reaction BCl(NH$_3$)(g) → BCl(g) + NH$_3$(g)
functional: ωB97M-V//ωB97X-D3(BJ)
remark: not checked against measurements
dissociation energy at 0 K: 0.21 eV

the gas-phase dissociation SnCl4(NCMe) → SnCl4 + MeCN, NCMe: acetonitrile
functional: PBE0-D3(BJ)//ωB97X-D3(BJ)
remark: not checked against measurements
dissociation energy at 0 K: 0.29 eV

gas-phase dissociation GeF4(NMe3) → GeF3(NMe3) + F
functional: B2GP-PLYP-D3(BJ)//ωB97X-D3(BJ)
remark: not checked against measurements
dissociation energy at 0 K: 5.30 eV

gas-phase dissociation Ru(acac)2(CO) → Ru(acac)(CO) + acac, acac: acetylacetonato
functional: r2SCAN-D4//ωB97X-D3(BJ)
remark: not checked against measurements
dissociation energy at 0 K: 3.87 eV

reaction InCl$_3$(CO)(g) → InCl$_3$(g) + CO(g)
functional: CCSD(T)//ωB97X-D3(BJ)
remark: not checked against measurements
dissociation energy at 0 K: 0.34 eV

gas-phase dissociation InMe(O2CH) → In(O2CH) + CH3
functional: ωB97M-V//ωB97X-D3(BJ)
remark: not checked against measurements
dissociation energy at 0 K: 0.75 eV

gas-phase dissociation AsH2Ph → AsHPh + H
functional: CCSD(T)//ωB97X-D3(BJ)
remark: not checked against measurements
dissociation energy at 0 K: 2.96 eV

gas-phase dissociation SbPhCl2 → SbPhCl + Cl
functional: ωB97M-V//ωB97X-D3(BJ)
remark: not checked against measurements
dissociation energy at 0 K: 3.37 eV